Q: What does DD-PBE0 on r2SCAN geometries give for an extra Ca atom in organosilicate glass (SiCOH) with one methyl group to three Si (charge 0, mean over cells' lowest sites) (remark: not checked against measurements; the glass is a bond-switching model)?
A: The solution energy (against a free Ca atom) is -1.81 eV.

Q: What does r2SCAN meta-GGA give for interstitial Ni in Ta4N3 in I4/mmm (an ordered alloy) (remark: not checked against measurements)?
A: The solution energy (against bulk Ni) is 2.43 eV.

Q: What does rev-vdW-DF2 on r2SCAN+rVV10 geometries give for one Xe atom in organosilicate glass (SiCOH) with one methyl group to three Si (modelled as Si30C10O55H30) (at one cell's lowest site, centred 2.72 Å from the nearest atom of the undisturbed glass, closest contact Xe to H 3.14 Å) (remark: not checked against measurements; the glass is a bond-switching model)?
A: The solution energy (from the free gas, negative if bound) is -0.24 eV.

Task: estimate the r2SCAN on r2SCAN+rVV10 geometries result for one triplet O2 molecule in amorphous SiOCN (hydrogen content 11 at.%, cell composition Si40O40N18C10H14) (energetically preferred site in one glass model, centered 2.95 Å from the nearest atom of the unperturbed network, closest approach O–H at 2.54 Å) (remark: not checked against measurements; the glass is a bond-switching model; the search can miss sites where the gas takes an electron or reacts).
Answer: solution energy (from the free gas, negative if bound) -0.10 eV